Simulation summary

rev-vdW-DF2 run on adatom of hydrogen on the NiSi(010) surface terminated by a mixed nickel–silicon layer, axes b < a < c, 1.7 H atoms/nm², most stable site finished: maximum host-atom displacement = 0.09 angstrom, host strain energy E_strain = 0.07 eV